HSE06 run on MgMoN2 (space group P63/mmc), Mn substituting for Mg, 12.5% Mn finished: lattice parameter a = 2.895 angstrom, unit cell dimension c = 10.53 angstrom, average distance from the dopant site to its 6 nearest neighbors = 2.179 angstrom, relative change in volume per atom = 0.647 %
PBEsol run on TiNb4C4 (space group I4/m), B substitutional on C (B_{C}), 1 of 16 replaced finished: electronic DOS in a window of about ±0.4 eV centered on the Fermi energy = 0.420 states/eV per atom